Simulation summary

ScCo2Al10 (Cmcm) was studied in r2SCAN meta-GGA, where its colour parameter L* equals 82, its CIE 1976 a* coordinate equals 1, its CIE 1976 b* coordinate equals 1 and its C* (CIELAB color) equals 1.
Within r2SCAN meta-GGA, Pd3BBi (Pm-3m) is found to have a colour parameter L* of 78, a CIE 1976 a* coordinate of -5, a CIE 1976 b* coordinate of -7 and a C* (CIELAB color) of 9.